Sc₂BiAlO₆ (R3), sheared by +6.75% between the [11-20] and [0001] axes | r2SCANh | calculated band gap: 3.56 eV
Sc₂As₂SeS₃Te₂, sheet, using the Sc₂Sb₂SeS₃Te₂ cell parameters | RPBE | calculated band gap: 1.19 eV